PET-OMat-S (machine-learned potential) gives Hf₄AgIn₃ (I4/mmm) a softest optical mode frequency at q = 0 (negative if unstable) of 75.27 cm-1.